DFT results

Compound, Symmetry, System, Theory, Electronic density of states near the Fermi level (within about 0.2 eV) [states/eV per atom]
ScGeTe3, P21/m, -, r2SCAN+rVV10, 0.380
HfNbS6Zr, P312, "nanosheet, 2L", vdW-DF-cx, 0.501